Simulation summary

Task: estimate the PBEsol result for trigonal TaNb2V2N5 (P3m1, #156).
Answer: formation energy -1.29 eV/atom

Task: estimate the rMS-RPBEl result for trigonal V5WC3 (P3m1, #156).
Answer: formation energy -0.45 eV/atom

Task: estimate the PBEsol result for trigonal ordered In0.5Ga0.25Al0.25Sb (P3m1, #156).
Answer: formation energy -0.07 eV/atom

Task: estimate the r2SCAN result for orthorhombic ordered MoSb0.5P0.5 (Pmn21, #31).
Answer: formation energy -0.20 eV/atom

Q: What does r2SCAN give for RbInS2 (I4/mcm)?
A: The formation energy is -1.14 eV/atom.

Q: What does LDA give for hR24-WB3 (R-3m, #166)?
A: The formation energy is -0.34 eV/atom.

Task: estimate the MACE-MPA-0 (machine-learned potential) result for tetragonal Hf4CoSi (I422, #97).
Answer: formation energy -0.50 eV/atom

Q: What does HSE06 give for orthorhombic ordered Hf0.25Ti0.75C (Cmmm, #65)?
A: The formation energy is -0.99 eV/atom.

Q: What does MS1 give for YPt2Ag3 (Imm2) (remark: doubtful: it includes the strain energy of another functional's geometry)?
A: The formation energy is -0.49 eV/atom.

Task: estimate the r2SCAN result for tetragonal AgBiF4 (I41/amd, #141).
Answer: formation energy -2.12 eV/atom

Q: What does SCAN give for Ag2ScAlO4 (P-3m1) (1 + 1 superlattice) (remark: doubtful: it includes the strain energy of another functional's geometry)?
A: The formation energy is -2.34 eV/atom.

Task: estimate the PET-MAD-S 1.6 (machine-learned potential) result for Th4N4BrCl3 (I4mm).
Answer: formation energy -2.43 eV/atom

Task: estimate the r2SCAN result for tetragonal Hf2Au3 (P4/nmm, #129).
Answer: formation energy -0.61 eV/atom

Task: estimate the LDA result for Rb2ZrClI3Br2 (Cm).
Answer: formation energy -1.78 eV/atom

Task: estimate the SCAN+rVV10 result for monoclinic BaCdB2O5 (C2, #5).
Answer: formation energy -2.59 eV/atom

Task: estimate the HSE06 result for hexagonal LaTlO3 (P63/mmc, #194).
Answer: formation energy -2.10 eV/atom

Q: What does LDA give for orthorhombic HgZn2S3 (Imm2, #44)?
A: The formation energy is -0.69 eV/atom.

Task: estimate the LDA result for rhombohedral TlAg2InCl6 (R-3, #148).
Answer: formation energy -0.94 eV/atom

Q: What does PBEsol give for tetragonal Sc6Ru2LiAg3 (I4mm, #107)?
A: The formation energy is -0.37 eV/atom.

Q: What does r2SCAN give for monoclinic CdHgZnSe3 (Cm, #8)?
A: The formation energy is -0.61 eV/atom.

Q: What does r2SCAN give for monoclinic SrTiP2O8 (C2/m, #12)?
A: The formation energy is -2.95 eV/atom.

Q: What does HSE06 give for MoRu2Co (P4/mmm) (remark: doubtful: it includes the strain energy of another functional's geometry)?
A: The formation energy is 0.20 eV/atom.

Q: What does r2SCAN give for orthorhombic Ca2MgRh2 (Immm, #71)?
A: The formation energy is -0.42 eV/atom.

Q: What does r²SCAN-L give for tetragonal Zr2NbRh (P4/mmm, #123)?
A: The formation energy is -0.38 eV/atom.